Computed values

Task: estimate the r2SCAN molecular dynamics result for the recoil ejection of N from the surface of free-standing single-layer hexagonal BN (cell 4.06 nm², 0 K, highest N in the slab (3 N-B bonds to the surface) recoiling with 21.58 eV at 50° from the outward normal, azimuth random and open, single trajectory).
Answer: magnetisation integrated within the N's atomic spheres at t = 5.01 fs 0.00 Bohr magnetons, magnetisation integrated within the N's atomic spheres at t = 9.82 fs 0.31 Bohr magnetons, magnetisation integrated within the N's atomic spheres at t = 14.78 fs 0.94 Bohr magnetons, magnetisation integrated within the N's atomic spheres at t = 20.58 fs 1.09 Bohr magnetons, magnetisation integrated within the N's atomic spheres at t = 27.78 fs 1.32 Bohr magnetons and magnetisation integrated within the N's atomic spheres at t = 37.45 fs 1.62 Bohr magnetons